Within GGA-PBEsol, orthorhombic Zr2PbBaO6 (Pmm2, No. 25) is found to have a mean electron mass of 0.68 m_e.